{"compound": "AcSCl", "space_group": "F-43m, cubic", "method": "HSE06+SOC", "calculated widest gap near the Fermi level [eV]": 4.683, "calculated gap between filled and empty levels [eV]": 4.683}
{"compound": "CdZn6O7", "space_group": "C2, monoclinic", "method": "HSE", "calculated widest gap near the Fermi level [eV]": 2.080, "calculated gap between filled and empty levels [eV]": 2.080}
{"compound": "K2GeSe3", "space_group": "P-1, triclinic", "system": "Sr replacing K (site 1 of 2), on 1 of 12 sublattice sites", "method": "HSE", "remark": "doubtful: the k-mesh, or the interpolation on it, may be too coarse", "calculated widest gap near the Fermi level [eV]": 2.287}
{"compound": "Na2CaSnBr6", "space_group": "R3, rhombohedral", "method": "revPBE0", "calculated widest gap near the Fermi level [eV]": 5.019, "calculated gap between filled and empty levels [eV]": 5.019}
{"compound": "rock-salt YN", "space_group": "Fm-3m, cubic", "system": "Sr replacing Y, on 1 of 27 sublattice sites", "method": "r²SCAN+D3(BJ)+SOC", "calculated widest gap near the Fermi level [eV]": 0.647, "calculated gap between filled and empty levels [eV]": 0.000, "experiment": "undoped YN (Fm-3m): band gap 1.5 eV"}
{"compound": "bridgmanite (MgSiO3)", "space_group": "Pnma", "system": "Sn substituting for Si, 25% Sn", "method": "DD-r²SCANH", "calculated widest gap near the Fermi level [eV]": 8.084, "calculated gap between filled and empty levels [eV]": 8.084, "experiment": "undoped MgSiO3 (enstatite, Pbca): band gap 8.8 eV (300 K, normal-incidence specular reflectance)"}
{"compound": "Rb3NaRu2O8", "space_group": "P-3m1, trigonal", "system": "neutral O vacancy defect (2-fold site), calculated in a cell of 42 atoms", "method": "N12", "calculated widest gap near the Fermi level [eV]": 0.470, "calculated gap between filled and empty levels [eV]": 0.470}
{"compound": "Hf2WIrO8", "space_group": "Cmmm, orthorhombic", "method": "HSE", "remark": "doubtful: a hybrid seldom loses a moment, so this one has probably kept a false state from its start", "calculated widest gap near the Fermi level [eV]": 0.912, "calculated gap between filled and empty levels [eV]": 0.000, "largest spin moment on one atom [μB]": 0.000}
{"compound": "kesterite-type Cu2ZnSnS4", "method": "r²SCAN+D3(BJ)", "calculated widest gap near the Fermi level [eV]": 0.526, "calculated gap between filled and empty levels [eV]": 0.526}
{"compound": "Pb2AlNbO6", "space_group": "Fm-3m", "system": "Bi substituting for Pb, 1 in 8", "method": "HSE", "calculated widest gap near the Fermi level [eV]": 2.200, "calculated gap between filled and empty levels [eV]": 1.074, "net spin moment of the cell [μB]": 1, "largest spin moment on one atom [μB]": 0.481}
{"compound": "KAgCO3", "space_group": "Pcca, orthorhombic", "system": "Ge replacing C, doped with 12.5% germanium", "method": "HSE", "calculated widest gap near the Fermi level [eV]": 3.573, "calculated gap between filled and empty levels [eV]": 3.573}
{"compound": "H2ZnSO5", "space_group": "C2/c", "system": "neutral S vacancy, 36-atom cell", "method": "GGA-PBEsol", "calculated widest gap near the Fermi level [eV]": 2.130, "calculated gap between filled and empty levels [eV]": 1.408}
{"compound": "CdHg3Zn2Te6", "space_group": "Pm, monoclinic", "system": "Se replacing Te (site 3 of 6), on 1 of 12 sublattice sites", "method": "PBE0", "calculated widest gap near the Fermi level [eV]": 1.253, "calculated gap between filled and empty levels [eV]": 1.253}
{"compound": "CsRbK2OI2", "space_group": "I4mm", "system": "neutral Cs-on-Rb antisite, 35-atom cell", "method": "HSE", "calculated widest gap near the Fermi level [eV]": 2.556, "calculated gap between filled and empty levels [eV]": 2.556}
{"compound": "GaAl5P6", "space_group": "P31m, trigonal", "system": "neutral Ga-on-Al antisite defect (site 1 of 2), calculated in a cell of 36 atoms", "method": "HSE06@PBE", "calculated widest gap near the Fermi level [eV]": 2.562, "calculated gap between filled and empty levels [eV]": 2.562}
{"compound": "BaZrGeO5", "space_group": "C2/c", "system": "Sb substituting for Ge, 1 in 4", "method": "r²SCANh", "calculated widest gap near the Fermi level [eV]": 2.268, "calculated gap between filled and empty levels [eV]": 1.339, "net spin moment of the cell [μB]": 1, "largest spin moment on one atom [μB]": 0.206}